Simulation summary

| crystal | case | functional | remark | result |
|---|---|---|---|---|
| SiH3(NMe2) adsorbed on fluorinated wurtzite ZnO(10-10), with 11.9 F per nm² | molecularly adsorbed at 0.75 per nm² | r²SCAN+rVV10 | the surface is metastable, as it has a lower form; at best metastable, as a reacted form is lower in r2SCAN+rVV10; a bond of the surface opens | shortest bond from adsorbate N to surface Zn 2.04 Å; largest change in Si-N bond length on adsorption 0.079 Å; largest change in C-N bond length on adsorption 0.038 Å; largest change in Si-H bond length on adsorption -0.011 Å |
| NF3 on an initially clean, non-crystalline InGaZnO4 surface | molecularly adsorbed at 0.86 per nm² | r²SCAN+rVV10 | one small patch, and a learned potential made the glass; at best metastable, as a reacted form is lower in r2SCAN+rVV10 | shortest bond from adsorbate N to surface Zn 2.34 Å; largest change in F-N bond length on adsorption -0.028 Å |